DFT-LDA predicts that α-PbO2-type TiO2 with 1 Ge substituted for Ti per 8 formula units (cell relaxed at zero pressure) (remark: the same calculation in r2SCAN+rVV10 missed its lab check; these methods wrongly put other TiO2 phases below rutile; the α-PbO2-type cell's phonons weren't tested) has a ΔE_tot w.r.t. the rutile-type phase of -31.9 meV per formula unit.